We ran ωB97X-D3(BJ) on the gas-phase protolysis Ga(CH3)2(OH) + H2O → Ga(CH3)(OH)2 + CH4 and found that its distance between the newly bonded Ga and O atoms in the first product is 1.79 angstrom, its Ga-O Mayer BO (bond formed, product 1) is 1.10, its Hirshfeld charge of Ga in the first product is 0.61 e, its H-C distance (new bond, second product) is 1.10 angstrom and its MBO(H–C) for the new bond in the second product is 1.00.
When the Ga2O3 model cluster Ga(OH)2(H2O)-OGa(OH)2(H2O) at the second transition state of its gallium–oxygen bond scission by H2SO4 in aqueous medium (3 further explicit waters, etchant at 1 mol/L, its parts already together, a path on which the metal first binds the new group; at this point: Ga-O breaks and H transfer) is calculated with B3LYP-D4/C-PCM, the Ga–O_LG distance (LG: leaving group) is 3.146 angstrom and the magnitude of the imaginary vibrational frequency is 54 1/cm.